DFT (r2SCAN) predicts that Fe5Ni7 in P4/mmm has a shear modulus μ of 94 GPa and a tensile modulus of 244 GPa.
DFT (r2SCAN) predicts that Mo has a shear modulus μ of 127 GPa and a tensile modulus of 330 GPa. Experimentally, Mo (Im-3m) has a shear modulus of 125.6 GPa (bcc, polycrystal, 293 K) and a Young's modulus of 324 GPa (wire).